NbAgS3 (Cmcm, No. 63) by r²SCAN → rms displacement at 298 K (Ag, a) 0.251 Å, rms displacement at 298 K (Ag, b) 0.149 Å, rms displacement at 298 K (Ag, c) 0.145 Å, rms displacement at 298 K (Nb, a) 0.066 Å, rms displacement at 298 K (Nb, b) 0.075 Å, rms displacement at 298 K (Nb, c) 0.059 Å
BaNiSe2O8 (R-3, No. 148) by r2SCAN+U → rms displacement at 298 K (O, c) 0.115 Å, rms displacement at 298 K (O, perpendicular to c) 0.099 Å
Cu2Lu2O5 (Pna21, No. 33) by r²SCAN → rms displacement at 298 K (Lu, a) 0.071 Å, rms displacement at 298 K (Lu, b) 0.064 Å, rms displacement at 298 K (Lu, c) 0.072 Å, rms displacement at 298 K (Cu, a) 0.069 Å, rms displacement at 298 K (Cu, b) 0.095 Å, rms displacement at 298 K (Cu, c) 0.069 Å
Cu5LaBa2S6 (C2/m, No. 12) by r²SCAN → rms displacement at 298 K (Cu, a) 0.135 Å, rms displacement at 298 K (Cu, b) 0.125 Å, rms displacement at 298 K (Cu, c) 0.115 Å, rms displacement at 298 K (S, a) 0.098 Å, rms displacement at 298 K (S, b) 0.091 Å, rms displacement at 298 K (S, c) 0.097 Å
ScGa2MoO6 (C2/c) by r2SCAN+U → rms displacement at 298 K (Mo, a) 0.062 Å, rms displacement at 298 K (Mo, b) 0.058 Å, rms displacement at 298 K (Mo, c) 0.055 Å, rms displacement at 298 K (O, a) 0.081 Å, rms displacement at 298 K (O, b) 0.077 Å, rms displacement at 298 K (O, c) 0.072 Å
Th(AsO4)F (C2/m) by r²SCAN → rms displacement at 298 K (O, a) 0.111 Å, rms displacement at 298 K (O, b) 0.124 Å, rms displacement at 298 K (O, c) 0.100 Å, rms displacement at 298 K (F, a) 0.092 Å, rms displacement at 298 K (F, b) 0.219 Å, rms displacement at 298 K (F, c) 0.090 Å
SrZnSbF (P4/nmm) by r²SCAN → rms displacement at 298 K (F, c) 0.126 Å, rms displacement at 298 K (F, perpendicular to c) 0.113 Å
In3GaSb4 (I-42m) by r2SCAN+rVV10 → rms displacement at 298 K (In, c) 0.123 Å, rms displacement at 298 K (In, perpendicular to c) 0.123 Å, rms displacement at 298 K (Ga, c) 0.116 Å, rms displacement at 298 K (Ga, perpendicular to c) 0.117 Å, rms displacement at 298 K (Sb, c) 0.111 Å, rms displacement at 298 K (Sb, perpendicular to c) 0.111 Å
BaGeB2O6 (R-3, No. 148) by r²SCAN → rms displacement at 298 K (Ba, c) 0.083 Å, rms displacement at 298 K (Ba, perpendicular to c) 0.092 Å, rms displacement at 298 K (Ge, c) 0.079 Å, rms displacement at 298 K (Ge, perpendicular to c) 0.057 Å, rms displacement at 298 K (B, c) 0.083 Å, rms displacement at 298 K (B, perpendicular to c) 0.067 Å
CrCuSe2 (R3m, No. 160) by r²SCAN → rms displacement at 298 K (Cu, c) 0.088 Å, rms displacement at 298 K (Cu, perpendicular to c) 0.142 Å, rms displacement at 298 K (Cr, c) 0.080 Å, rms displacement at 298 K (Cr, perpendicular to c) 0.083 Å, rms displacement at 298 K (Se, c) 0.085 Å, rms displacement at 298 K (Se, perpendicular to c) 0.085 Å
Al2SrTe4 (P4/nbm, No. 125) by r2SCAN+rVV10 → rms displacement at 298 K (Sr, c) 0.150 Å, rms displacement at 298 K (Sr, perpendicular to c) 0.124 Å, rms displacement at 298 K (Al, c) 0.096 Å, rms displacement at 298 K (Al, perpendicular to c) 0.120 Å, rms displacement at 298 K (Te, c) 0.105 Å, rms displacement at 298 K (Te, perpendicular to c) 0.117 Å
MnPrGeO5 (P-1, No. 2) by r2SCAN+U → rms displacement at 298 K (Pr, a) 0.065 Å, rms displacement at 298 K (Pr, b) 0.073 Å, rms displacement at 298 K (Pr, c) 0.074 Å, rms displacement at 298 K (Mn, a) 0.073 Å, rms displacement at 298 K (Mn, b) 0.065 Å, rms displacement at 298 K (Mn, c) 0.059 Å
NaYS2O8 (P21/m, No. 11) by r²SCAN → rms displacement at 298 K (Na, a) 0.142 Å, rms displacement at 298 K (Na, b) 0.102 Å, rms displacement at 298 K (Na, c) 0.176 Å, rms displacement at 298 K (Y, a) 0.085 Å, rms displacement at 298 K (Y, b) 0.079 Å, rms displacement at 298 K (Y, c) 0.091 Å
ZnMgSe2 (Pna21, No. 33) by r2SCAN+rVV10 → rms displacement at 298 K (Mg, a) 0.121 Å, rms displacement at 298 K (Mg, b) 0.119 Å, rms displacement at 298 K (Mg, c) 0.124 Å, rms displacement at 298 K (Zn, a) 0.119 Å, rms displacement at 298 K (Zn, b) 0.119 Å, rms displacement at 298 K (Zn, c) 0.121 Å
Y3Gd5O12 (I212121, No. 24) by r²SCAN → rms displacement at 298 K (O, a) 0.077 Å, rms displacement at 298 K (O, b) 0.077 Å, rms displacement at 298 K (O, c) 0.077 Å
AgMg2GaS4 (I-42m) by r²SCAN → rms displacement at 298 K (S, c) 0.110 Å, rms displacement at 298 K (S, perpendicular to c) 0.105 Å